Compound & Symmetry & System & Method & Remark & Result \\
\hline
NiAl (nickel monoaluminide) & No. 221 & point defect Mn$_\text{Al}$ & PBEsol on r2SCAN geometries & not checked against measurements & Mn impurity formation energy, referenced to bulk Mn and bulk Al 1.31 eV \\
m-zirconium(IV) oxide & - & point defect Rh$_\text{Zr}$, net spin moment: 1 μB for charge -4, 0 μB for charge -5, metastable defect configuration for charge -4 & HSE & one charge is never the lowest (negative U); it has rearranged away from the named sites & mass-weighted structural difference ΔQ = (Σ m$_{i}$ ΔR_i²)^½ between charge states -4 and -5 7.23 amu^½ Å; largest atom displacement on changing charge state, -4/-5 0.69 Å \\